DFT results

- TiRhGe (P6_3/mmc), (10-10) slab, 11.2 Å film: DFT-r2SCAN average nearest-neighbour interatomic distance 2.525 Å, extent of the slab's atomic coordinates along the surface normal 10.03 Å, smallest interatomic separation 2.384 Å